Simulation summary

DFT (r2SCAN) predicts that Cd3MgSe4 (R3m) has a heat of formation of -0.93 eV/atom. MACE-MPA-0 (machine-learned potential) predicts that Dy2VAsO8 (I-4m2, No. 119) (m/n superlattice, m = 1, n = 1) has a shear modulus (VRH average) of 52.51 GPa, a modulus of elasticity (Hill average) of 139.4 GPa, a highest Γ-point phonon frequency of the simulation cell of 864.6 cm^-1, a ν (Hill average) of 0.327, an isotropic aggregate VP of 5.912 km/s and a polycrystalline transverse sound velocity of 2.998 km/s. DFT (r2SCAN) predicts that damiaoite (PtIn2) has a heat of formation of -0.60 eV/atom. DFT (r2SCAN) gives InAu3Sb (Pmmn, No. 59) a theoretical band gap Eg of 0.00 eV. DFT (r2SCAN) gives Hf2Zr2C3S (Cmm2, No. 35) (m/n superlattice, m = 2, n = 2) a V/N of 13.9 Å³/atom. N12 predicts that CaCoAuSiGe (Imm2, No. 44) (m/n superlattice, m = 1, n = 1) has an electronic DOS in a window of about ±0.4 eV centered on the Fermi energy of 0.603 states/eV per atom, a spin polarisation in the vicinity of the Fermi level of -15.16 % and a maximum local spin moment of 0.881 μ_B. DFT (PBEsol) predicts that TaRhCu (I4mm, No. 107) has a heat of formation of -0.27 eV/atom. hybrid DFT (HSE06) predicts that CaCu2Sn2 (C2/m, No. 12) has a heat of formation of -0.34 eV/atom. DFT (PBEsol) predicts that CdSc2O (R-3m, No. 166) has an electronic DOS in a window of about ±0.4 eV centered on the Fermi energy of 0.591 states/eV per atom, a shear modulus (VRH average) of 50.25 GPa, a modulus of elasticity (Hill average) of 129.6 GPa, an elastic stiffness coefficient c11 of 195.8 GPa, an elastic stiffness coefficient c12 of 53.86 GPa and an elastic stiffness coefficient c13 of 58.80 GPa. DFT (PBEsol) predicts that Zr6Si2BC (C2/m, No. 12) (m/n superlattice, m = 1, n = 1) has an electronic DOS in a window of about ±0.4 eV centered on the Fermi energy of 0.724 states/eV per atom. DFT (LDA) predicts that SrMgCu2 (P4/mmm, No. 123) has an electronic DOS in a window of about ±0.4 eV centered on the Fermi energy of 0.436 states/eV per atom. hybrid DFT (HSE06) predicts that BaLa2O2 (I4/mmm) (remark: doubtful: it includes the strain energy of another functional's geometry) has a heat of formation of -2.37 eV/atom.